{"formula": "SrMg2Au", "sg": "Cmcm", "xc": "MACE-MPA-0 (machine-learned potential)", "volume per atom [Å³ per atom]": 26.7}